compound & symmetry & lab value & method & formation enthalpy [eV atom⁻¹] \\
\hline
hexagonal Na2O2 & P-62m, no. 189 & formation enthalpy -505 kJ/mol (298 K) & r²SCANh & -1.19 \\
tetragonal KCrO2 & I-42d, no. 122 & - & r2SCAN & -1.93 \\